DFT results

amorphous Al51Si49 oxide
functional: r²SCAN+rVV10
remark: a learned potential made the glass
average BEC of Al: 2.73 e
average BEC of O: -1.68 e
average BEC of Si: 3.17 e

amorphous HfScSiAlON (21 at.% Hf, 9.7 at.% Sc, 6.9 at.% Si, 2.8 at.% Al, 29.8 at.% O and 29.8 at.% N)
functional: r²SCAN+rVV10
remark: a learned potential made the glass
average BEC of Al: 2.82 e
average BEC of Hf: 4.74 e
average BEC of N: -3.04 e
average BEC of O: -2.54 e
average BEC of Sc: 3.78 e
average BEC of Si: 3.30 e

amorphous HfSiON (28 at.% Hf, 9.8 at.% Si, 35.5 at.% O and 26.7 at.% N)
functional: r²SCAN+rVV10
remark: a learned potential made the glass
average BEC of Hf: 4.80 e
average BEC of N: -2.98 e
average BEC of O: -2.48 e
average BEC of Si: 3.46 e

amorphous Se-Ge-P (36 at.% Ge and 11 at.% P, balance Se)
functional: r²SCAN+rVV10
remark: a learned potential made the glass
average BEC of Ge: 2.22 e
average BEC of P: 0.03 e
average BEC of Se: -1.53 e

amorphous indium zinc tin hafnium oxide (Zn/(In+Zn+Sn+Hf) = 0.22, Sn/(In+Zn+Sn+Hf) = 0.18, Hf/(In+Zn+Sn+Hf) = 0.09)
functional: r²SCAN+rVV10
remark: a learned potential made the glass
average BEC of Hf: 4.88 e
average BEC of In: 3.29 e
average BEC of O: -2.18 e
average BEC of Sn: 4.06 e
average BEC of Zn: 2.18 e

amorphous tantalum silicon titanium oxide (Si/(Ta+Si+Ti) = 0.21, Ti/(Ta+Si+Ti) = 0.07)
functional: r²SCAN+rVV10
remark: a learned potential made the glass
average BEC of O: -2.32 e
average BEC of Si: 4.05 e
average BEC of Ta: 5.96 e
average BEC of Ti: 4.73 e

amorphous silicon boron potassium oxide (B/(Si+B+K) = 0.21, K/(Si+B+K) = 0.16)
functional: r²SCAN+rVV10
remark: a learned potential made the glass
average BEC of B: 2.21 e
average BEC of K: 1.18 e
average BEC of O: -1.60 e
average BEC of Si: 3.17 e

amorphous aluminum phosphorus boron oxide (P/(Al+P+B) = 0.3, B/(Al+P+B) = 0.21)
functional: r²SCAN+rVV10
remark: a learned potential made the glass
average BEC of Al: 2.80 e
average BEC of B: 2.20 e
average BEC of O: -1.60 e
average BEC of P: 3.49 e

amorphous Si₀.₄₉₅C₀.₅₀₅:H (7 at.% H, ρ = 2.418 g/cm³)
functional: r²SCAN+rVV10
remark: a learned potential made the glass; the glass is under strong stress
average BEC of C: -2.44 e
average BEC of H: -0.16 e
average BEC of Si: 2.54 e

an amorphous solid of 80.0% TeO2, 10.0% Li2O, 10.0% Nb2O5 by moles
functional: r²SCAN+rVV10
remark: a learned potential made the glass
average BEC of Li: 1.17 e
average BEC of Nb: 5.94 e
average BEC of O: -2.19 e
average BEC of Te: 4.24 e

amorphous zirconium titanium hafnium aluminum oxide (Ti/(Zr+Ti+Hf+Al) = 0.3, Hf/(Zr+Ti+Hf+Al) = 0.23, Al/(Zr+Ti+Hf+Al) = 0.14)
functional: r²SCAN+rVV10
remark: a learned potential made the glass
average BEC of Al: 3.11 e
average BEC of Hf: 5.09 e
average BEC of O: -2.47 e
average BEC of Ti: 4.74 e
average BEC of Zr: 5.23 e

amorphous Se-Ge (34 at.% Ge, balance Se)
functional: r²SCAN+rVV10
remark: a learned potential made the glass
average BEC of Ge: 2.36 e
average BEC of Se: -1.22 e

amorphous Hf51Ti49 oxide
functional: r²SCAN+rVV10
remark: a learned potential made the glass
average BEC of Hf: 5.24 e
average BEC of O: -2.57 e
average BEC of Ti: 5.05 e

amorphous titanium aluminum oxide (Ti₀.₈₈Al₀.₁₂O₁.₉₄)
functional: r²SCAN+rVV10
remark: a learned potential made the glass
average BEC of Al: 3.34 e
average BEC of O: -2.57 e
average BEC of Ti: 5.20 e

amorphous aluminum hafnium niobium oxide (Hf/(Al+Hf+Nb) = 0.2, Nb/(Al+Hf+Nb) = 0.12)
functional: r²SCAN+rVV10
remark: a learned potential made the glass
average BEC of Al: 2.98 e
average BEC of Hf: 4.75 e
average BEC of Nb: 5.36 e
average BEC of O: -2.10 e

amorphous ZrHfON (21.2 at.% Zr, 15.3 at.% Hf, 44.4 at.% O and 19 at.% N)
functional: r²SCAN+rVV10
remark: a learned potential made the glass
average BEC of Hf: 5.00 e
average BEC of N: -3.36 e
average BEC of O: -2.72 e
average BEC of Zr: 5.06 e